First-principles data

crystal; symmetry; system; functional; remark; result
m-hafnium dioxide; -; Tc substituting for Hf, charge +1, spin 1, about C1 symmetry, nucleus: O with 1 Tc at 1.97 Å and 2 Hf at 2.11 to 2.15 Å, 1.97 Å from the atom with the most spin; PBEsol on HSE06 geometries; -; "isotropic part of the ¹⁷O hyperfine tensor -0.15 MHz; axial component of the ¹⁷O hyperfine tensor, (A∥ − A_iso)/2 -6.73 MHz; ¹⁷O quadrupolar coupling constant C_Q -4.36 MHz; Voronoi atomic spin population ρ 0.134 electrons"
α-aluminium oxide; R-3c; H_i-Zn_Al, charge +1, spin 1/2, about C1 symmetry, nucleus: O with 4 Al at 1.88 to 2.04 Å, 2.45 Å from the atom with the most spin; PBEsol on HSE06 geometries; -; "isotropic part of the ¹⁷O hyperfine tensor -13.1 MHz; axial component of the ¹⁷O hyperfine tensor, (A∥ − A_iso)/2 -28.8 MHz; ¹⁷O quadrupolar coupling constant C_Q -1.31 MHz; Voronoi atomic spin population ρ 0.179 electrons"
monoclinic gallia; -; Mg_Ga-In_Ga, charge +1, spin 1, on the Ga site with 6 O at a mean 2.00 Å and the Ga site with 6 O at a mean 2.00 Å, about C1 symmetry, nucleus: O with 2 Ga at 1.92 to 2.12 Å and 1 Mg at 2.15 Å, with the most spin; DD-PBE0 on HSE06 geometries; -; "isotropic part of the ¹⁷O hyperfine tensor -26.8 MHz; axial component of the ¹⁷O hyperfine tensor, (A∥ − A_iso)/2 -65.7 MHz; ¹⁷O quadrupolar coupling constant C_Q -14.4 MHz; Voronoi atomic spin population ρ 0.893 electrons"
monoclinic zirconium oxide; -; Sc_Zr-Nb_Zr, charge -1, spin 1/2, about C1 symmetry, nucleus: O with 1 Nb at 2.04 Å and 2 Zr at 2.05 to 2.18 Å, 2.04 Å from the atom with the most spin; PBEsol on HSE06 geometries; -; "isotropic part of the ¹⁷O hyperfine tensor 3.26 MHz; axial component of the ¹⁷O hyperfine tensor, (A∥ − A_iso)/2 -2.69 MHz; ¹⁷O quadrupolar coupling constant C_Q -1.16 MHz; Voronoi atomic spin population ρ 0.027 electrons"
rutile germanium oxide; P4_2/mnm; Zn_Ge, charge -1, spin 1/2, about D2h symmetry, nucleus: O with 3 Ge at 1.87 to 1.91 Å, 4.43 Å from the atom with the most spin, mean of 8 alike; PBEsol on HSE06 geometries; not a gapped ground state in this method; "isotropic part of the ¹⁷O hyperfine tensor -1.30 MHz; axial component of the ¹⁷O hyperfine tensor, (A∥ − A_iso)/2 -2.83 MHz; ¹⁷O quadrupolar coupling constant C_Q 7.58 MHz; Voronoi atomic spin population ρ 0.017 electrons"
cubic magnesia; Fm-3m; N_O-F_O, charge +1, spin 1/2, about C2 symmetry, nucleus: O with 6 Mg at 2.08 to 2.14 Å, 2.96 Å from the atom with the most spin, mean of 2 alike; HSE06 hybrid DFT; -; "isotropic part of the ¹⁷O hyperfine tensor -0.70 MHz; axial component of the ¹⁷O hyperfine tensor, (A∥ − A_iso)/2 -1.63 MHz; ¹⁷O quadrupolar coupling constant C_Q 0.37 MHz; quadrupole asymmetry parameter 0.65; Voronoi atomic spin population ρ 0.007 electrons; site-projected net spin of p character (PAW sphere) 0.006 electrons"
cubic yttrium(III) oxide; -; O_i-Ge_Y, charge 0, spin 1/2, on the Y site with 6 O at a mean 2.28 Å, about C1 symmetry, nucleus: O with 1 Ge at 1.75 Å and 3 Y at 2.43 to 3.03 Å, 2.19 Å from the atom with the most spin; DD-PBE0 on HSE06 geometries; this charge is never the stable one; "isotropic part of the ¹⁷O hyperfine tensor -111 MHz; axial component of the ¹⁷O hyperfine tensor, (A∥ − A_iso)/2 -21.9 MHz; ¹⁷O quadrupolar coupling constant C_Q -6.80 MHz; Voronoi atomic spin population ρ 0.133 electrons"